Computed values

With PET-OMat-S+D3(BJ) (machine-learned potential), we obtain for a 2D slab of CuAgI2 (space group P21/m) (layer number N = 1) a cleaving energy of 0.36 J/m2.
Calculations on Zr3TaSi4 (space group Pm) with DFT (LDA) yield a ρ of 7.169 g cm⁻³, an average nearest-neighbor distance ⟨d_NN⟩ of 2.544 angstrom, an a of 6.783 angstrom, a b-axis lattice constant of 3.738 angstrom, a lattice constant c of 10.36 angstrom and a ∠(a, c) of the conventional cell of 90.01 deg.